{"compound": "Y6C2N(010) surface", "space_group": "C2/m, No. 12", "system": "film 5.3 angstroms in thickness", "method": "r2SCAN", "average nearest-neighbor distance ⟨dNN⟩ [Å]": 2.288, "distance between the top and bottom atomic planes of the slab [Å]": 3.714, "min. internuclear distance [Å]": 2.189}